Computed values

| Compound | System | Functional | Remark | Result |
|---|---|---|---|---|
| O-adsorbed RuAl(110) (θ = 1.0 O/nm², initially adsorbate-free surface) | reaction H2O(g) → O(surface) + H2(g), 1.00 nm² surface cell | rev-vdW-DF2//r2SCAN+rVV10 | r2SCAN+rVV10 missed its lab check; r2SCAN+rVV10's magnetism here may be an artefact | mean differential reaction energy over the range from zero to this coverage -0.72 eV |
| originally adsorbate-free Ge(100) with buckled dimer rows in p(2×2) order, with 15.6 F nm⁻² added by adsorption | reaction 1/2 F2(g) → F(surface), 1.28 nm² surface cell | RPBE//r2SCAN+rVV10 | r2SCAN+rVV10 missed its lab check on metals; a rebuilt layer, which a real surface needn't reach | mean differential reaction energy over the range from zero to this coverage -3.03 eV; mean energy change of the reaction on going from 12.5 nm⁻² to this coverage -2.95 eV |
| bare Al(111) following oxygen adsorption, 3.6 × 10¹⁴ cm⁻² O added | reaction 1/2 O2(g) → O(surface), 0.83 nm² surface cell | rev-vdW-DF2//r2SCAN+rVV10 | r2SCAN+rVV10 missed its lab check | mean differential reaction energy over the range from zero to this coverage -4.59 eV; mean energy change of the reaction on going from 1.2 nm⁻² to this coverage -4.69 eV |
| initially bare α-quartz SiO2(0001), closed by siloxane bridges, after adsorbing 2.8 HBr per nm² | reaction HBr(g) → HBr(surface, split or whole), 1.44 nm² cell | RPBE//r2SCAN+rVV10 | not checked against measurements; a rebuilt layer, which a real surface needn't reach | mean differential reaction energy over the range from zero to this coverage -0.41 eV; mean energy change of the reaction on going from 1.4 nm⁻² to this coverage -0.24 eV |
| originally adsorbate-free Si(100) with buckled dimer rows in p(2×2) order, with 8.5 H nm⁻² added by adsorption | reaction 1/2 H2(g) → H(surface), 1.18 nm² surface cell | rev-vdW-DF2//r2SCAN+rVV10 | r2SCAN+rVV10 missed its lab check on metals; a rebuilt layer, which a real surface needn't reach | mean differential reaction energy over the range from zero to this coverage -0.77 eV; mean energy change of the reaction on going from 6.8 nm⁻² to this coverage -0.08 eV |
| pristine bixbyite-type In₂O₃(111) after adsorption of 13.5 H/nm² | reaction 1/2 H2(g) → H(surface), 1.78 nm² surface cell | RPBE//r2SCAN+rVV10 | not checked against measurements; a rebuilt layer, which a real surface needn't reach; electrons probably enter the slab's conduction band, so it's sensitive to the cell and method | mean differential reaction energy over the range from zero to this coverage -0.07 eV; mean energy change of the reaction on going from 10.1 nm⁻² to this coverage 0.55 eV |
| initially clean wurtzite ZnO(101̄0) surface after adsorption of 3.0 HBr molecules per nm² | reaction HBr(g) → HBr(surface, split or whole), 1.34 nm² surface cell | r2SCAN+rVV10 | not checked against measurements | mean differential reaction energy over the range from zero to this coverage -2.55 eV; mean energy change of the reaction on going from 1.5 nm⁻² to this coverage -2.54 eV |
| bare Mo(110) following sulfur adsorption, 14.3 × 10¹⁴ cm⁻² S added | reaction S(g) → S(surface), 0.84 nm² surface cell | RPBE//r2SCAN+rVV10 | r2SCAN+rVV10 missed its lab check; a rebuilt layer, which a real surface needn't reach | mean differential reaction energy over the range from zero to this coverage -4.38 eV |
| initially bare InP(110), after adsorbing 10.9 Cl per nm² | reaction HCl(g) → Cl(surface) + 1/2 H2(g), 1.47 nm² cell | r2SCAN+rVV10 | this method missed its lab check on metals; a rebuilt layer, which a real surface needn't reach | mean differential reaction energy over the range from zero to this coverage -0.76 eV |
| initially bare Si0.5Ge0.5(100), with buckled dimers (p(2×2)), after adsorbing 8.2 F per nm² | reaction 1/2 F2(g) → F(surface), 1.23 nm² surface cell | HSE06//r2SCAN+rVV10 | r2SCAN+rVV10 missed its lab check on metals; a rebuilt layer, which a real surface needn't reach; one random arrangement of the alloy | mean differential reaction energy over the range from zero to this coverage -4.40 eV; mean energy change of the reaction on going from 6.5 nm⁻² to this coverage -4.46 eV |
| bare Cu(111) following oxygen adsorption, 13.7 × 10¹⁴ cm⁻² O added | reaction 1/2 O2(g) → O(surface), 0.66 nm² surface cell | rev-vdW-DF2//r2SCAN+rVV10 | r2SCAN+rVV10 missed its lab check; a rebuilt layer, which a real surface needn't reach | mean differential reaction energy over the range from zero to this coverage -1.46 eV; mean energy change of the reaction on going from 9.1 nm⁻² to this coverage -1.24 eV |
| bare Ir(111) following hydrogen adsorption, 1.3 × 10¹⁴ cm⁻² H added | reaction H(g) → H(surface), 0.76 nm² surface cell | RPBE//r2SCAN+rVV10 | r2SCAN+rVV10 missed its lab check | mean differential reaction energy over the range from zero to this coverage -2.65 eV |